First-principles data

[HSE06] monoclinic BaSrCa4SeTe5 (Cm, monoclinic), 1:1 superlattice: density = 4.481 g/cc, ⟨d_NN⟩ = 3.151 angstrom, cell length a = 7.943 angstrom, b lattice parameter = 13.76 angstrom, lattice parameter c = 7.936 angstrom, conventional unit cell angle β = 109.6 °
[TASK] monoclinic ordered AlSiSb0.5P0.5 (Pc, monoclinic), 2:2 superlattice: calculated E_g = 1.17 eV
[PET-OMAD-S (machine-learned potential)] orthorhombic ordered Ta3Al0.5Ga0.5 (Amm2, orthorhombic), 1:1 superlattice: V/N = 17.0 Å³/atom
[PET-MAD-S 1.6 (machine-learned potential)] tetragonal ordered Hf0.5Zr0.5CuSn0.5Si0.5P (P-4m2, tetragonal), 2:2 superlattice: C44 = 69.81 GPa, Hill-averaged Poisson ratio = 0.259, longitudinal wave velocity of the polycrystalline aggregate = 5.393 km/s, v_t (polycrystal) = 3.077 km/s, Debye temperature Θ_D from the average sound velocity = 402.4 K
[HSE06] NaCuMnTeSe (P3m1), 3 + 3 superlattice: net magnetization = 1.00 μB/atom
[r2SCAN] Hf4Ni (I4/mmm): DOS within ~0.4 eV of E_F = 0.959 states/eV per atom
[SevenNet-l3i5 (machine-learned potential)] Ce2Se2BrCl (P-4m2), 1 + 1 superlattice: formation enthalpy = -1.86 eV/atom
[r2SCAN+rVV10] ordered GeSe0.5Te0.5, 2D sheet (remark: doubtful): valence band maximum below the vacuum level = 4.29 eV
[PET-OMat-S (machine-learned potential)] hexagonal VCoSi (P63/mmc, hexagonal): bulk modulus B_0 = 200 GPa
[PBEsol] orthorhombic ordered YSn0.5Ge0.5 (Amm2, orthorhombic), 1:1 superlattice: bulk modulus B_0 = 79 GPa
[LDA] orthorhombic HfZrAl (Amm2, orthorhombic), 1:1 superlattice: DOS within ~0.4 eV of E_F = 0.890 states/eV per atom
[PBEsol] tetragonal ZrSnSi2O8 (I-4, tetragonal), 1:1 superlattice: formation enthalpy = -2.69 eV/atom